According to DFT-HSE06, ordered Na2Se0.5S0.5 (P4/mmm, tetragonal) (remark: doubtful: it includes the strain energy of another functional's geometry) has an enthalpy of mixing ΔH_mix from the Fm-3m end members Na2Se and Na2S of 4.730 meV per atom.